First-principles data

* theta-Al2O3, aluminum–oxygen divacancy, -2 charge state, total spin 1/2, 4-fold coordinated Al site (mean Al–O distance 1.77 Å) and 3-fold coordinated O site (mean O–Al distance 1.83 Å), approximate point group Cs: r2SCAN on HSE06 geometries spin population summed over all Al atoms 0.65 electrons, spin population summed over all O atoms 0.35 electrons